Calculated properties

With PBEsol+DMFT, we obtain for Ir4Co4RhHf3 [P2/m, No. 10] a largest screened d-shell local moment in the paramagnetic phase of 0.659 Bohr magnetons, a maximum equal-time d-shell moment of 1.579 Bohr magnetons and a mass enhancement m*/m of 1.755. Calculations on Mo2TiHfSi8 [P2, No. 3] with SevenNet-0 (machine-learned potential) yield a ΔE_f of -0.54 eV/atom. Calculations on PbCd4S5 [R3m, No. 160] with DFT-PBEsol yield an orientationally averaged effective hole mass (harmonic average) of 1.052 m0. With PET-OMat-S (machine-learned potential), we obtain for PtCr [P4/mmm, No. 123] a ΔE_f of -0.16 eV/atom. Calculations on Ag4Cd2SiGeS8 [Pm] (-1% biaxial strain in the (001) plane) with DFT-PBEsol yield an orientationally averaged effective hole mass (harmonic average) of 0.581 m0, a strain energy per atom of 1.112 meV per atom and a mean biaxial stress (tension positive) of -0.767 GPa. With PET-OMat-S (machine-learned potential), we obtain for RuBi2 [Pnnm] a ΔE_f of 0.14 eV/atom. With WC, we obtain for NiY8 [P-62m, No. 189] a density of states N(E) averaged over approximately E_F ± 0.2 eV of 1.275 states/eV per atom. Calculations on VGe2 (vanadium digermanide) [I4/mmm, No. 139] with CHGNet 0.3.0 (machine-learned potential) yield a cell volume per atom of 15.0 Å3/atom.